DFT results

compound	symmetry	system	method	result
tetragonal Hf-Ag compound HfAg₂	No. 129	at 5 GPa	r2SCAN+SOC	DOS within ~0.2 eV of EF 0.330 states/eV per atom
Ag2HgSnSe2Te2	Fmm2	-	r2SCAN	enthalpy of formation -0.23 eV per atom